Formula & Symmetry & Method & Net magnetic moment [μB per atom] \\
\hline
MnBi$_2$FeO$_6$ & R$\bar{3}$, No. 148 & r2SCAN & 0.71 \\